Calculated properties

- FeCoPtNi (Cm): PBEsol mean nearest-neighbour (NN) distance of platinum for a coordination number of 12 2.572 Å, mean nearest-neighbour (NN) distance of cobalt for a coordination number of 12 2.560 Å
- RuPt3 (Imm2): PBEsol mean nearest-neighbour (NN) distance of platinum for a coordination number of 12 2.749 Å
- MnFePdNi2Pt3 (Amm2): PBE mean nearest-neighbour (NN) distance of platinum for a coordination number of 12 2.694 Å